First-principles data

With ωB97M-V without VV10//ωB97X-D3(BJ), we obtain for gaseous GaCl3(CO) (name: carbonyltrichlorogallium) a total dipole moment of 2.76 D.
Calculations on gaseous P(nPr)3 with PBE0-D3(BJ) yield a total dipole moment of 1.36 D, an energy of the highest occupied molecular orbital of -6.13 eV, a theoretical frontier orbital energy gap of 5.91 eV, a ZPE correction to the electronic energy of 747.1 kJ mol⁻¹, an absolute entropy at 298 K (standard state) of 489 J/(mol K) and a harmonic frequency of the strongest IR band of 3116 cm^-1.